DFT results

Fe₄InGa (space group #164), SL with (m, n) = (1, 1) | GGA-PBEsol | bulk elastic modulus: 159 GPa
MnFeCo (space group #67), SL with (m, n) = (2, 2) | PET-OMat-S (machine-learned potential) | bulk elastic modulus: 133 GPa
Zr₄TeSe (space group #12) | SevenNet-0 (machine-learned potential) | bulk elastic modulus: 99 GPa
FeCo2Ni2Pt (space group Amm2), 1 + 1 superlattice | EAM (force field) | bulk elastic modulus: 182 GPa
HfNbPt₂Si₂ (space group #31) | PET-MAD-S 1.6 (machine-learned potential) | bulk elastic modulus: 197 GPa
ZrRu₂Ge₂ (space group #139) | PET-OMAD-S (machine-learned potential) | bulk elastic modulus: 172 GPa
δ-AuSn | GGA-PBEsol | bulk elastic modulus: 90 GPa
CaLaCu₂Si₂Ge₂ (space group #8), SL with (m, n) = (2, 2) | PET-OMat-S (machine-learned potential) | bulk elastic modulus: 77 GPa
Cr2Co2SiGe (space group P-3m1), 2 + 2 superlattice | PET-OMat-S (machine-learned potential) | bulk elastic modulus: 170 GPa
Au₄TiCu (space group #38), SL with (m, n) = (1, 1) | SevenNet-l3i5 (machine-learned potential) | bulk elastic modulus: 127 GPa
CoPdGe2 (space group Pmc21), 1 + 1 superlattice | PET-OMat-S (machine-learned potential) | bulk elastic modulus: 137 GPa
Hf₆MnInBi (space group #174) | MACE-MPA-0 (machine-learned potential) | bulk elastic modulus: 109 GPa